1. NaLi6Pb8Cl24 (010) surface (P-1): r2SCAN (remark: perhaps lowered by a distortion) specific surface energy 0.19 J/m²
2. AcNiC2 (211) surface (P4/nmm), non-spin-polarized: r2SCAN (remark: perhaps lowered by a distortion) specific surface energy 0.63 J/m²
3. SrHf(AsO4)2 (201) surface (C2/m): r2SCAN specific surface energy 0.78 J/m²
4. BaCuSi (110) surface (C2/m): r2SCAN specific surface energy 0.60 J/m²
5. CaCuAl (Imma), (103) surface: r2SCAN specific surface energy 0.94 J/m²
6. Te4S5 (11-1) surface (C2): r²SCAN+rVV10 specific surface energy 0.25 J/m²
7. Mg2Nb5Ir5Zn3Sb2 (Imm2), (010) surface: r2SCAN specific surface energy 1.82 J/m²
8. LiGdAg3Ir3(SO4)8 (P-1), (001) surface: r2SCAN (remark: may be polar) specific surface energy 0.71 J/m²
9. HfW7N12 (11-23) surface (P-31m): r2SCAN specific surface energy 2.18 J/m²
10. FePd13 (20-1) surface (C2/m): r2SCAN specific surface energy 1.63 J/m²
11. CrZr2VN4 (01-15) surface (R-3m): r2SCAN specific surface energy 1.82 J/m²
12. Y6Zr3N8F2 (001) surface (P-1): r²SCAN+rVV10 specific surface energy 0.97 J/m²